Simulation summary

Within r2SCAN, a-SiO2/largely crystalline HfO2 with a layer of (La,Sc)Ox, La:Sc = 50:50 (remark: a learned potential made the glass) is found to have a shift in threshold voltage of -0.437 V, an added stack thickness Δt of 2.522 Å and a ΔE per cation vs. crystalline oxide of -0.133 eV.